DFT results

MgAl2Te2Se2 (space group P1) / r²SCAN+rVV10 / ⟨q_Bader⟩(Mg): 1.62 e / ⟨q_Bader⟩(Al): 2.12 e / ⟨q_Bader⟩(Te): -1.40 e / ⟨q_Bader⟩(Se): -1.53 e
La₂Pt₃CuSb₄ (space group P4̄m2) / DFT-r2SCAN / ⟨q_Bader⟩(La): 1.63 e / ⟨q_Bader⟩(Pt): -1.21 e / ⟨q_Bader⟩(Cu): -0.12 e / ⟨q_Bader⟩(Sb): 0.12 e